{"formula": "cubic HfN", "sg": "Fm3̄m", "case": "V_N–C complex, C in 6-fold Hf coordination", "xc": "RPBE on rescaled r²SCAN geometries", "remark": "not checked against measurements", "E_b of interstitial C to the vacancy (no ZPE, E_b > 0 for attraction) [eV]": 5.82, "energy released when the vacancy captures an interstitial C atom (positive if exothermic, with r²SCAN zero-point correction) [eV]": 5.83}